Simulation summary

BEEF-vdW on rev-vdW-DF2 geometries gives an ordered monolayer of the aminosilane C6H17NSi (O-H* + R-SiMe2(NMe2) → O-SiMe2R* + HNMe2, R = ethyl) on hydroxyl-terminated α-Al2O3(0001) (bridging OH, 15.3 nm⁻²) (3.41 molecules per nm², 2 per cell) (remark: this kind of calculation missed its lab check; such changes were mostly too negative) a change in work function on coating (the step in the vacuum level, with no band bending) of 0.53 eV.